First-principles data

When ordered Na0.75Rb0.25F (Cmmm) is calculated with LDA (remark: doubtful: it includes the strain energy of another functional's geometry), the formation energy is -2.8 eV per atom.
When CoFe (Pm-3m) (on the lattice of TiCo) is calculated with PBE, the magnetic moment is 2.4 μB per atom. In experiments on unstrained CoFe (Pm-3m), the saturation moment per atom is 2.5 μB (0 K).
We ran CHGNet 0.3.0+D3(BJ) (machine-learned potential) on SrCaTi2O6 (Cmcm) (+2% biaxial strain in the (001) plane, other dimensions held) and found that its energy relative to the unstrained cell is 10.39 meV/atom and its mean in-plane stress, positive in tension is 6.946 GPa.
We ran PBEsol on a two-dimensional structure of VTaSnS6 and found that its magnetic moment is 0.1 μB per atom.